First-principles data

zinc oxide [#136], neutral vacancy on the oxygen sublattice, 32 atoms/cell
functional: PBE
calculated largest energy gap near the Fermi level: 1.682 eV
calculated E$_{LUMO}$ − E$_{HOMO}$: 1.682 eV
measured: undoped ZnO (hexagonal): band gap 3.44 eV (direct, at low temperature)

TiGeO4 [Cmmm]
functional: PBEsol0
calculated largest energy gap near the Fermi level: 3.514 eV
calculated E$_{LUMO}$ − E$_{HOMO}$: 3.514 eV